First-principles data

We ran PBE+D3(BJ) on ordered MoS0.5Se1.5 in P-3m1, #164 and found that its electron band mass is 0.59 mₑ.

We ran DFT (PBEsol) on pyrochlore indium germanate (under an applied pressure of 2 GPa) and found that its unit-cell edge length a is 9.736 angstrom, its ρ is 7.009 g/cm3, its average nearest-neighbor distance is 1.948 angstrom, its shortest Ge nearest-neighbour distance is 1.888 angstrom, its longest Ge–neighbour distance in the first coordination sphere is 1.888 angstrom and its volumetric strain is -0.916 %.

When a two-dimensional structure of ordered AlSe0.5S0.5 is calculated with DFT (PBEsol) (remark: doubtful), the IP is 6.1 eV.

When AlB2P2Sb in P3m1, #156 is calculated with PET-OMat-S+D3(BJ) (machine-learned potential), the cell volume per atom is 16 A^3/atom.